Simulation summary

formula; symmetry; method; elastic constant C44 [GPa]; Poisson's ratio (Hill average); longitudinal speed of sound in a polycrystal [km/s]; transverse speed of sound in a polycrystal [km/s]; elastic Debye temperature [K]
Ti2MoGe2; No. 127; SevenNet-0 (machine-learned potential); 53.82; 0.364; 5.456; 2.520; 336.3